Ge1 Hf1 O6 Zn2 [R3] by LDA (remark: doubtful: it includes the strain energy of another functional's geometry) -> enthalpy of mixing ΔH$_{mix}$ from the R-3 end members ZnGeO$_3$ and ZnHfO$_3$ 33.86 meV atom⁻¹